When antiperovskite K3OI is calculated with DFT (PBEsol), the hole effective mass mh* harmonically averaged over directions is 1.198 mₑ.
When MgPbSe2 (space group R-3m) is calculated with DFT (PBE), the hole effective mass mh* harmonically averaged over directions is 0.258 mₑ.
When magnesite (MgCO3) (space group R-3c) (+1% biaxial strain in the (0001) plane) is calculated with PBE+D3, the hole effective mass mh* harmonically averaged over directions is 3.182 mₑ, the strain-induced change in total energy is 1.420 meV/atom and the mean in-plane normal stress in the tension-positive convention is 2.636 GPa.
When matlockite-type CaFCl (under biaxial strain of -1.5% in the (001) plane) is calculated with DFT (PBEsol) (remark: doubtful), the hole effective mass mh* harmonically averaged over directions is 6.625 mₑ.
We ran PBE+D3 on cubic cadmium telluride (4 GPa) and found that its hole effective mass mh* harmonically averaged over directions is 0.175 mₑ. Measurements on CdTe (zincblende, F-43m) at ambient pressure find a hole mass of 0.66 m_e.
When Ca2MgWO6 (space group Fm-3m) is calculated with vdW-DF2, the hole effective mass mh* harmonically averaged over directions is 1.337 mₑ.
We ran LDA (VWN) on B1 strontium telluride (under biaxial strain of +1.6% in the (001) plane) and found that its hole effective mass mh* harmonically averaged over directions is 0.329 mₑ.
When InGaAlP3 (space group P3m1) is calculated with LAK, the hole effective mass mh* harmonically averaged over directions is 0.321 mₑ.
We ran DFT (PBEsol) on hexagonal lanthanum oxysulfide (16 GPa) and found that its hole effective mass mh* harmonically averaged over directions is 1.585 mₑ, its G_VRH is 63.11 GPa, its VRH-averaged elastic modulus E is 169.0 GPa, its C11 is 255.0 GPa and its C12 is 152.8 GPa.
When CdZnSSe (space group P3m1) is calculated with GLLB-SC, the hole effective mass mh* harmonically averaged over directions is 0.355 mₑ.
We ran DFT (PBEsol) on antifluorite lithium selenide (1.5 GPa) and found that its hole effective mass mh* harmonically averaged over directions is 0.547 mₑ, its G_VRH is 28.61 GPa, its VRH-averaged elastic modulus E is 69.71 GPa, its C11 is 75.32 GPa and its C12 is 24.26 GPa.
We ran r2SCAN meta-GGA on ScAgS2 (space group P3m1) and found that its hole effective mass mh* harmonically averaged over directions is 0.481 mₑ.